At the DFT (r2SCAN) level, Ge4Ni5Sr2 (No. 12) (remark: metallic, and in good metals electrons carry most of the heat) shows a B/G ratio of 1.84, a speed of sound (longitudinal) of 4.23 km s⁻¹, a transverse acoustic velocity of 2.37 km s⁻¹, a Debye velocity of 2.64 km s⁻¹, a θD of 302 K and a κ_min of 0.74 W/(m K).

According to DFT (r2SCAN), Co12P7Ta2 (No. 174) has a modulus of the Ta atomic spin moment with SO coupling of 0.22 μB and a net spin magnetisation including spin-orbit coupling of 9.18 μB per formula unit.

According to DFT (r2SCAN), Al5CaCu3 (No. 63) has an average QTAIM atomic volume of Ca of 15.5 Å3, an average QTAIM atomic volume of Cu of 26.8 Å3 and an average QTAIM atomic volume of Al of 11.7 Å3.

At the r2SCAN+rVV10 level, H2I8Pd (No. 2) shows an average volume per atom of 35 Å^3/atom.